Computed values

one-shot HSE06 on r2SCAN+rVV10 orbitals and geometries predicts that a slab model of the orthorhombic Pca21 HfO<sub>2</sub> (111) surface (free-standing, 2 cation layers) (4 adsorbed H<sub>2</sub>O per face in a 45 Å² cell, negative face given 1 H⁺ taken from the positive face, polar direction c) (remark: not checked against measurements; some molecules are loosely bound and turn easily; sensitive to the arrangement of H; the k-mesh can miss a band edge) has an ionization potential (IP) on the positive-polarization side of 6.96 eV and an IP (P⁻ surface) of 5.94 eV.
one-shot HSE06 on r2SCAN+rVV10 orbitals and geometries predicts that a free-standing GeO<sub>2</sub>(101) thin film (rutile, P42/mnm, 7 cation layers) (nothing adsorbed on either face) (remark: this method missed its lab check; the k-mesh can miss a band edge) has an ionization energy from the bulk VBM averaged over both surfaces of 8.64 eV.